First-principles data

compound	space group	theory	atomic volume [A^3/atom]
CoNiGeSi	Pmn21	revPBE	12.9